Simulation summary

At the PBEsol on r2SCAN geometries level, Ta migration by the vacancy mechanism in NiAl (Pm-3m) (on Al's site, paired with a vacancy of Al) (remark: not checked against measurements; an upper bound; activation energies built on it missed their lab check) shows a barrier to long-range 3D migration of 2.10 eV and a highest saddle-point energy for solute jumps, relative to the most stable solute–vacancy pair of 2.10 eV.